{"compound": "Na-doped antipolar orthorhombic Pbca Hf₀.₅Zr₀.₅O₂ with 6.25% Na on the cation sites and 4.69% charge-compensating O vacancies on the O sites", "system": "zero pressure, one Hf₁₅Zr₁₅Na₂O₆₁ SQS", "method": "r2SCAN+rVV10", "mean Bader charge of Na [e]": 0.88, "mean Bader charge of Hf [e]": 2.72, "mean Bader charge of Zr [e]": 2.67, "mean Bader charge of O [e]": -1.35}